Calculated properties

1. a-InGaZnO4 at a low density of 5.24 g/cm³, 24 In atoms, defect-free, quenched sample 1: LAK on r2SCAN geometries (remark: such values missed their lab check, which had only other elements; a learned potential made the glass) average magnitude of the ¹¹⁵In quadrupole coupling constant C_Q over all In atoms 223 MHz, ¹¹⁵In QCC C_Q (mean magnitude over the 18 atoms with an oxygen coordination number of 5) 235 MHz, ¹¹⁵In QCC C_Q (mean magnitude over the 4 atoms with an oxygen coordination number of 6) 159 MHz
2. a-InGaZnO (In:Ga:Zn = 3:1:2), 36 In atoms, defect-free, quenched sample 5: HSE06 on r2SCAN geometries (remark: such values missed their lab check, which had only other elements; a learned potential made the glass) average magnitude of the ¹¹⁵In quadrupole coupling constant C_Q over all In atoms 207 MHz, ¹¹⁵In QCC C_Q (mean magnitude over the 4 atoms with an oxygen coordination number of 4) 254 MHz, ¹¹⁵In QCC C_Q (mean magnitude over the 20 atoms with an oxygen coordination number of 5) 205 MHz, ¹¹⁵In QCC C_Q (mean magnitude over the 12 atoms with an oxygen coordination number of 6) 195 MHz